First-principles data

crystal  symmetry  system  theory  result
Ag3 Ru1 Sc4  P4/mmm  -  r2SCAN+SOC  density of states within about 0.2 eV of the Fermi energy 0.663 states/eV per atom
Mn2AlSi  I4mm  -  r²SCAN  density of states within about 0.2 eV of the Fermi energy 0.546 states/eV per atom; avg. Fermi velocity v_F 2.200 10⁵ m/s
rhombohedral barium bismuthate  -  +1.6% strain along [0001], no Poisson relaxation  rMS-RPBEl  density of states within about 0.2 eV of the Fermi energy 0.089 states/eV per atom; energy relative to the unstrained structure 1.724 meV/atom; uniaxial stress (tension positive) 2.365 GPa
Al4 Au1 Ga2 La1  P4/mmm  -  r2SCAN+SOC  density of states within about 0.2 eV of the Fermi energy 0.209 states/eV per atom
ordered Sn₀.₅Ge₀.₅N  P6₃/mmc  -  PBEsol  density of states within about 0.2 eV of the Fermi energy 0.089 states/eV per atom
Cd1 Pb1 Sb2  I-42d  in the CdSnSb₂ lattice  r²SCAN  density of states within about 0.2 eV of the Fermi energy 0.061 states/eV per atom
Zr8In  I4/mmm  on the lattice of Ti8In  LDA  density of states within about 0.2 eV of the Fermi energy 0.841 states/eV per atom
GeSi3  Cc  +1.5% uniaxial strain along [100]  PBEsol  density of states within about 0.2 eV of the Fermi energy 0.150 states/eV per atom; energy relative to the unstrained structure 1.767 meV/atom; uniaxial stress (tension positive) 2.009 GPa
Si4 Ta1 Zr3  Pm  -  PBEsol  density of states within about 0.2 eV of the Fermi energy 0.398 states/eV per atom; modulus of rigidity (Hill average) 102.2 GPa; E_Hill 254.2 GPa; Voigt-Reuss-Hill Poisson ratio ν_VRH 0.244; longitudinal wave speed c_L in a polycrystal 6.529 km/s; shear sound speed (polycrystalline) 3.799 km/s
Mo1 Se2 Ta1 Te2  P3m1  (0001) biaxial strain, ε = +1.6%  r²SCAN  density of states within about 0.2 eV of the Fermi energy 0.484 states/eV per atom
Au1 Sr2  Fm-3m  in the Sr₂Ir lattice  MS2  density of states within about 0.2 eV of the Fermi energy 1.009 states/eV per atom; avg. Fermi velocity v_F 3.882 10⁵ m/s
Al2 La1 Mg1 Pt2  P-3m1  -  r²SCAN  density of states within about 0.2 eV of the Fermi energy 0.524 states/eV per atom